Calculated properties

formula, space group, case, method, result
KZr3C2O2, "P3m1, #156", "wavelength: 633, thickness: 10", DFT-PBEsol, least plasma energy over polarisations 0.17 eV; width of the clear window above the lowest plasmon 0.10 eV; reflectance at 633 nm 39 %; plasmonic quality −ε1/ε2 at 633 nm 0.00; lightness L* 57; redness a* 16
K2Li2(SeO3)(SeO4), "Pc, #7", -, DFT (r2SCAN), formation energy -1.58 eV/atom
NbS2Br2, "C2/m, #12", -, "r²SCAN, averaged at 300 K", mean hole mass 2.82 mₑ
YIrB2, "Pnma, #62", -, DFT (r2SCAN), magnetic moment 0.00 μB/atom
Ba2CuSi, "P6_3/mmc, #194", -, "a learned potential, which relaxed it where DFT didn't", "volume, as a learned potential alone relaxes it 35.85 Å³ per atom; formation energy, as a learned potential alone relaxes it -0.274 eV per atom; energy above rivals, as a learned potential alone relaxes it 28 meV per atom"
LaAg2Si2, "I4/mmm, #139", -, DFT (r2SCAN), density 6.89 g/cm³; energy above competing phases -29 meV/atom; states at Fermi level 0.24 per eV per atom
K2NaSbSe4, "I-42m, #121", -, r²SCAN+rVV10, formation energy -0.99 eV/atom
Sr2RhH6, "Fm-3m, #225", -, DFT-PBEsol, phonon-limited resistivity at 300 K along the best direction 14.00 μΩ cm; ratio of the highest to the lowest resistivity by direction 1.00; phonon-limited resistivity at 77 K by Ziman's formula 1.85 μΩ cm; rise of the phonon-limited resistivity with temperature at 300 K 0.51 % per K; Drude lifetime of the electrons at 300 K 43.2 fs; plasma energy in PBEsol 2.84 eV
SrCa(TeO3)2, P21/m, -, DFT (r2SCAN), "hole mass in the heaviest direction 6.85 mₑ; holes' distance to the next band at their edge 0.21 eV; electrons' least distance to the next band, among the states near their edge 0.35 eV; holes' least distance to the next band, among the states near their edge 0.00 eV; distance from the electrons' edge to the other spin's 0.00 eV; distance from the holes' edge to the other spin's 0.00 eV"
BeScON, "P3m1, #156", -, DD-r²SCANH, excess of the least direct gap over the band gap by DD-r2SCANH 1.01 eV
ZrSn2S6, "P-3m1, #164", -, DFT (r2SCAN), "electronic permittivity 6.63; lowest optical vibration 16 cm⁻¹; highest vibration at Γ, with the longitudinal shift 357 cm⁻¹; largest principal refractive index 2.79; largest principal Born charge of Zr 6.74 e"
K2TiOF4, "P4mm, #99", -, a switching path (energies and Berry phases in r²SCAN+rVV10), ideal switching field 1.7 MV/cm